Computed values

formula  space group  case  method  m_e* [m₀]
chalcopyrite magnesium silicon nitride  -  +1% axial strain along [001] at fixed cross-section  PBEsol  0.42
SnTiPb2O6  I4mm, tetragonal  under biaxial strain of +1.5% in the (001) plane, other dimensions fixed  PBE  0.78